tetragonal Ag-Ir-Cu compound Ag₄IrCu (I422), fixed Mg₄IrCu cell; BEEF-vdW; ρ0λ along c: 19.13 10⁻¹⁶ Ω m²
tetragonal Ba-In-Zn compound Ba₃In₂Zn (P4/mmm); PBEsol; ρ0λ along c: 20.84 10⁻¹⁶ Ω m²; Poisson's ratio νH in the Hill approximation: 0.264; longitudinal sound speed in the polycrystalline material: 2.777 km/s; S-wave velocity of the polycrystalline material: 1.573 km/s; Debye temperature derived from elastic moduli: 159.5 K
hexagonal Ba-Ni-Zn compound BaNiZn (P6₃/mmc); PBEsol; ρ0λ along c: 18.89 10⁻¹⁶ Ω m²
rhombohedral Mg-Ni compound MgNi (R-3m); PBEsol; ρ0λ along c: 8.511 10⁻¹⁶ Ω m²
trigonal Ga₂NAs (P3m1), under biaxial strain of +0.5% in the (0001) plane; r2SCAN; ρ0λ along c: 108.8 10⁻¹⁶ Ω m²; ΔE vs. the undeformed cell: 0.567 meV/atom; half-trace of the in-plane stress tensor (compression negative): 1.040 GPa
tetragonal Ta-Ru-Al compound TaRu₂Al₃ (P4mm); r2SCAN; ρ0λ along c: 46.16 10⁻¹⁶ Ω m²
rhombohedral calcium gold silicide (Ca₂Au₃Si) (R-3m); r2SCAN; ρ0λ along c: 11.64 10⁻¹⁶ Ω m²
hexagonal Sr-Pt-Zn compound SrPt₃Zn₂ (P6/mmm); r2SCAN; ρ0λ along c: 8.014 10⁻¹⁶ Ω m²
Sc4HfCu (P4/mmm), on the lattice of Sc4HfAg; r2SCAN; ρ0λ along c: 30.02 10⁻¹⁶ Ω m²
hexagonal zinc antimonide (Zn₂Sb) (P6₃/mmc), fixed Au₂Sb cell; PBEsol; ρ0λ along c: 6.515 10⁻¹⁶ Ω m²
tetragonal strontium lanthanum indium nitride (SrLa₂InN) (P4/mmm); PBEsol; ρ0λ along c: 25.08 10⁻¹⁶ Ω m²; Poisson's ratio νH in the Hill approximation: 0.233; longitudinal sound speed in the polycrystalline material: 4.311 km/s; S-wave velocity of the polycrystalline material: 2.542 km/s; Debye temperature derived from elastic moduli: 281.0 K
hexagonal Ag-Cu compound Ag₂Cu (P6₃/mmc), fixed Pt₂Cu cell; r2SCAN; ρ0λ along c: 8.370 10⁻¹⁶ Ω m²
tetragonal Zr-Au compound Zr₂Au (I4/mcm); PBEsol; ρ0λ along c: 7.960 10⁻¹⁶ Ω m²
rhombohedral Sr-Al-Sn compound Sr₂Al₃Sn (R-3m); r2SCAN; ρ0λ along c: 16.27 10⁻¹⁶ Ω m²
tetragonal Ca-Ag-Ga compound CaAg₃Ga (I4mm); PBEsol; ρ0λ along c: 11.77 10⁻¹⁶ Ω m²
tetragonal Sc-Mg-Au compound ScMgAu₂ (P4/mmm); r2SCAN; ρ0λ along c: 8.036 10⁻¹⁶ Ω m²
BaZnGa2Mg (I-4m2), on the lattice of BaZnGa2Al; PBEsol; ρ0λ along c: 13.81 10⁻¹⁶ Ω m²
GaAl5 (P-6m2); r2SCAN; ρ0λ along c: 4.842 10⁻¹⁶ Ω m²
La2SrIn (P4/mmm); r2SCAN; ρ0λ along c: 58.61 10⁻¹⁶ Ω m²
tetragonal indium silicide (InSi₅) (P4/mmm); r2SCAN; ρ0λ along c: 6.847 10⁻¹⁶ Ω m²
LaHfAu2Ga2 (P-6m2); r2SCAN; ρ0λ along c: 13.42 10⁻¹⁶ Ω m²
Sr2IrZn (R3m); r2SCAN; ρ0λ along c: 15.34 10⁻¹⁶ Ω m²
hexagonal Cd-Zn compound Cd₅Zn (P-6m2); r2SCAN; ρ0λ along c: 14.29 10⁻¹⁶ Ω m²
rhombohedral Hf-V-Rh compound Hf₂V₃Rh (R-3m); r2SCAN; ρ0λ along c: 17.59 10⁻¹⁶ Ω m²